clean NiAl(110) slab, O atom (bonded to 2 O) of intact adsorbed O3, coverage 1.08 × 10¹⁴ cm⁻² | r2SCAN ΔSCF on r2SCAN+rVV10 geometries (remark: not checked against measurements; at best metastable, as a reacted form is lower) | core-level O 1s binding-energy shift (relative to O bonded to 2 O in gaseous O3, after adding the adsorbate-free surface's work function) -10.42 eV | initial-state part of the O 1s shift (relative to O bonded to 2 O in gaseous O3, after adding the adsorbate-free surface's work function) -4.93 eV | final-state (screening) part of the O 1s shift (relative to O bonded to 2 O in gaseous O3, after adding the adsorbate-free surface's work function) -5.49 eV
TiN (100), bare, reaction [C4H10O3P]* + Mo(cht)(CO)3 → [C4H10O3P]Mo(cht)(CO)2* + CO (Mo(cht)(CO)3 = tricarbonyl(cycloheptatriene)molybdenum) at a full inhibitor layer of butylphosphonic acid (bound by BuPO3H2 → PC4H10O3* + ½ H2; 5.6 per nm²), less one molecule per cell,, 1.78 nm² of surface per supercell | optB88-vdW//r2SCAN+rVV10 (remark: not checked against measurements; a higher saddle may lie on the way; a spectator ligand has slipped on or left its metal) | transition-state level, with the zero of energy at the separated reactants 2.78 eV
p(2×2)-O/Ir(111) (0.25 ML, fcc hollow), Cl atom (in Cl5W; bonded to W; Cl-W 2.25 Å; one of 2 alike) of reacted WCl6 (split into Cl5W (on Ir and O) and Cl (on Ir)), coverage 0.98 × 10¹⁴ cm⁻² | r2SCAN ΔSCF on r2SCAN+rVV10 geometries (remark: its lab check passed, but had no case like this; other products may be lower) | Cl 2p3/2 BE (vs. EF, one-point calibration to experiment) 197.99 eV
O adlayer on PtSi(011) with Si termination, indexed with b < a < c, slab area 1.58 × 10⁻¹⁴ cm² per cell | r2SCAN+rVV10//rev-vdW-DF2 (remark: not checked against measurements; the surface itself rearranges; lies above a mixture of thinner and denser layers in rev-vdW-DF2) | ΔEf per adsorbate at 2.5 nm^-2 vs. O2(g), mean -2.90 eV
bare Mo(110) surface, reaction Ru(tmm)(CO)3 → Ru(tmm)(CO)3* (between the inhibitors; Ru(tmm)(CO)3 = tricarbonyl(trimethylenemethane)ruthenium) at a full inhibitor layer of bis(dimethylamino)dimethylsilane (bound by SiMe2(NMe2)2 → SiC6H17N2* + ½ H2; 2.0 per nm²), 1.54 nm² of surface per supercell | rev-vdW-DF2//r2SCAN+rVV10 (remark: not checked against measurements; the inhibitors move aside, over an unknown barrier; the top may be a constrained point on the way into the layer) | transition-state level, with the zero of energy at the separated reactants -0.03 eV | ETS − EIS, with the adsorbed state as initial state (IS) 0.35 eV
substrate-free Hf0.5Zr0.5O2 film 6 cation layers thick, cut parallel to the (100) plane of the monoclinic P21/c crystal, alternating planes of hafnium and zirconium, oxygen atoms added as peroxide, 1 on each face per 27 Å² cell | r2SCAN on r2SCAN+rVV10 geometries (remark: not checked against measurements) | E_surf (mean of both faces, relative to the crystal and free O2 at 0 K) 2.1 J/m2 | relative energy (references: bulk monoclinic P21/c and free O2, 0 K) 601.3 meV per cation | chemisorption energy per O from O2 as a peroxo species on the bare film (negative when favoured) 0.464 eV | absolute difference in E_vac between the top and bottom surfaces 0.93 eV
Ta (space group Im-3m), suspended 0.63 nm diameter [110]-oriented nanowire, 8-atom repeat unit, axial transport at 300 K | DFT (r2SCAN) (remark: not checked against measurements; magnetic here, unlike the bulk, perhaps spuriously; functionals differ widely on its moments; its moments gain little, and may vanish with more k-points; very sensitive to the Fermi level) | conductance in the ballistic limit (Fermi energy shifted by -0.2 eV) 4.68 G₀ | conductance in the ballistic limit (Fermi energy shifted by -0.1 eV) 4.54 G₀ | conductance in the ballistic limit (Fermi energy shifted by +0.1 eV) 3.02 G₀ | conductance in the ballistic limit (Fermi energy shifted by +0.2 eV) 4.89 G₀
quartz (SiO2) (space group P3221), (Al_Si + H_i) complex, charge +1, spin 1/2, about C1 symmetry, nucleus: Si with 4 O at 1.60 to 1.61 Å, 3.66 Å from the atom with the most spin | PBEsol on HSE06 geometries (remark: HSE06, which gave the structure, may spread the hole too far; the isotropic part lacks core polarization) | A_iso(²⁹Si) 9.21 MHz | anisotropic ²⁹Si hyperfine constant b (A∥ = a + 2b) -0.40 MHz
Ru2Al3 (space group I4/mmm), Co_Al defect, Wyckoff position 2a of Al | DFT (r2SCAN) (remark: it's magnetic in only some functionals) | relaxation volume V_rel calculated with a supercell of 245 lattice sites -1.0 Å³ | minimum interatomic distance between the defect atom and Ru 2.63 Å | net atomic charge of the Co defect atom from Bader analysis 0.32 e | m_loc(Co defect), sign relative to the total moment of the cell 2.19 Bohr magnetons
hydroxylated bixbyite In2O3(111) (3.4 bridging OH nm⁻²), reaction OH* + aniline → NHPh* + H2O (surface group's replacement), slab model with a 1.78 nm² lateral cell | transition-state theory on rev-vdW-DF2//r2SCAN+rVV10 (remark: not checked against measurements; a higher saddle may lie on the way; the product isn't quite the equation's; the products lie above the transition state) | base-10 logarithm of the rate constant (s⁻¹) at 100 °C, with the adsorbed state as the initial state 5.5 | base-10 logarithm of the rate constant (s⁻¹) at 200 °C, with the adsorbed state as the initial state 7.1 | base-10 logarithm of the rate constant (s⁻¹) at 300 °C, with the adsorbed state as the initial state 8.1 | base-10 logarithm of the rate constant (s⁻¹) at 400 °C, with the adsorbed state as the initial state 8.9
amorphous indium gallium zinc oxide with an atomic ratio of In:Ga:Zn = 5:1:6, In atom (bonded to 4 O at 2.04 to 2.18 Å), undefected host, quenched structure no. 3 | LAK on r2SCAN geometries (remark: such values missed their lab check, which had only other elements; a learned potential made the glass) | indium-115 quadrupolar coupling C_Q 338 MHz
beta-Si3N4, Mn_Si defect, charge 0, spin 3/2, about Cs symmetry, nucleus: Si with 4 N at 1.72 to 1.73 Å, 3.03 Å from the atom with the most spin | hybrid DFT (HSE06) (remark: the isotropic part lacks core polarization) | smallest-magnitude principal value of the ²⁹Si hyperfine tensor -2.32 MHz | ²⁹Si A-tensor principal component of second-largest magnitude -2.81 MHz | ²⁹Si principal hyperfine coupling constant of largest magnitude -4.70 MHz
first transition state in the wet etching of AlN by Cl⁻(aq), modeled as Al-N bond breaking in the Al(OH)2(H2O)-NHAl(OH)2(H2O) cluster, 3 further explicit waters, etchant at 1 mol/L, a path on which the metal first binds the new group; at this point: Al-Cl forms | ωB97M-V/SMD//B3LYP-D4 | WBI(Al–N_leaving) 0.45 | intrinsic atomic orbital (IAO) charge on the Al center 1.43 e | IAO charge on the leaving N -1.06 e | Wiberg bond index (WBI) for the incipient Al–Cl bond 0.29
Ta_Si in CsCl-type RuSi(110) (Ru/Si termination, site depth 4.2 Å) | r2SCAN+rVV10 on rescaled rev-vdW-DF2 geometries (remark: the same calculation in rev-vdW-DF2 missed its lab check on pure metals) | Ta_Si defect formation energy with chemical potentials from solid Ta and solid Si 0.43 eV
amorphous indium gallium zinc oxide with an atomic ratio of In:Ga:Zn = 2:1:1, O atom (neighbours Zn at 2.00 Å (which has 4 O), Zn at 2.04 Å (4 O), In at 2.07 Å (4 O), In at 2.43 Å (5 O); 3.27 Å from the defect) at an O vacancy (charge +1; the missing O was bonded to 2 In and 2 Zn; nearest metals In at 2.1 Å, Zn at 2.2 Å, In at 2.3 Å, Zn at 2.5 Å and Zn at 3.5 Å) | DFT (r2SCAN) (remark: not checked against measurements; a learned potential made the glass; it may ionize in a larger cell; this form is never the stable one in HSE06) | contact hyperfine parameter for O-17 -45.0 MHz | ¹⁷O HFC tensor principal value of least magnitude -33.2 MHz | intermediate-magnitude principal value of the ¹⁷O hyperfine tensor -33.4 MHz | ¹⁷O hyperfine principal value (largest in magnitude) -68.5 MHz
a-InGaZnO4 at a low density of 5.24 g/cm³, O atom (bonded to 1 In and 2 Ga; to 2 In and 2 Ga without the defect; 3.05 Å from the defect) at an O vacancy holding one H (charge +1; as H on metal; the missing O was bonded to 2 In and 2 Zn; nearest metals In at 2.2 Å, Zn at 2.3 Å, Zn at 3.2 Å, In at 3.3 Å and Ga at 3.5 Å) | HSE06 on r2SCAN geometries (remark: such values missed their lab check; a learned potential made the glass; includes a lasting rearrangement of the glass) | C_Q (e²qQ/h) of ¹⁷O 4.63 MHz
Hf-substituted Al0.67Sc0.33N in the rocksalt structure (cation-site occupancy: 18.8% Hf, 6.25% compensating vacancies), fully relaxed, single Al20Sc16Hf9N48 SQS | DFT (r2SCAN) (remark: not checked against measurements) | a 4.343 Å
reaction cyclo[C(CH2CH3)(SiCl3)CHCHCHCH]* → cyclo[C(CH2CH3)(SiCl2)CHCHCHCH]* + Cl* on Si-terminated NiSi2(111) | rev-vdW-DF2 | length of the breaking Si-Cl bond in the transition state 2.85 Å | magnitude of the imaginary vibrational wavenumber at the saddle point, slab kept rigid 106 1/cm | total net Bader charge of the adsorbed species in the TS geometry -1.59 e | zero-point energy contribution to the forward activation barrier -0.06 eV
alpha-Al2O3 (space group R-3c), Ir_Al defect, total spin moment of 2 μB in the +2 charge state and 1 μB in the +1 charge state | hybrid DFT (HSE06) | offset ΔQ of the potential energy curve minima for charge states +2 and +1 1.01 amu^½ Å | ΔR_max between charge states +2 and +1 0.11 Å
freestanding HfO2 membrane with (110) faces and 8 cation layers, derived from the polar oIII polymorph (Pca2_1), polarization along c, H2O adsorbed on both sides, 3 per side per 36 Å² surface cell | LDA on r2SCAN+rVV10 geometries (remark: the same calculation in r2SCAN+rVV10 missed its lab check) | E_surf (mean of both faces, relative to the crystal and free H2O at 0 K) -0.7 J/m2 | adsorption energy per H2O relative to the bare film (negative if favorable) -1.984 eV
MeSO3H adsorbed on bare Cu(111), adsorbed as the whole molecule, 1.14 per square nanometre | r2SCAN+rVV10 (remark: this method missed its lab check) | adsorption energy, defined as E(adsorbate/surface) − E(surface) − E(free adsorbate) -0.71 eV
wurtzite GaN (space group P63mc), interstitial As | hybrid DFT (HSE06) (remark: a lower state may be missing; the host's gap may be too narrow; this method missed its lab check) | (+3/+1) charge transition level above the VBM 1.33 eV | (+3/+1) charge transition level below the CBM 1.89 eV | (+1/0) charge transition level above the VBM 1.93 eV | (+1/0) charge transition level below the CBM 1.29 eV | (0/−1) charge transition level above the VBM 2.75 eV | (0/−1) charge transition level below the CBM 0.47 eV
fcc Al(111) with one adsorbed Al atom per cell, surface unit cell of area 111 Å² | DFT (r2SCAN) (remark: not checked against measurements) | fraction of reflected electrons with conserved in-plane wavevector 0.80 | fraction of electrons undergoing interband reflection 0.04
neutral S atom interacting with a neutral Ba atom in vacuum, unrestricted formalism, lowest electronic state obtained | scalar-relativistic r2SCAN | difference between the numbers of majority- and minority-spin electrons at 0.7 Å 2 | difference between the numbers of majority- and minority-spin electrons at 0.8 Å 2 | difference between the numbers of majority- and minority-spin electrons at 0.9 Å 2 | difference between the numbers of majority- and minority-spin electrons at 1 Å 2 | difference between the numbers of majority- and minority-spin electrons at 1.1 Å 2 | difference between the numbers of majority- and minority-spin electrons at 1.2 Å 2